First-principles data

r2SCAN0 gives Ba2ScBiO6 in P4/mmm, #123 (P4/mmm site ordering, fraction of unlike pairs = 67%) a computed Eg of 3.1 eV.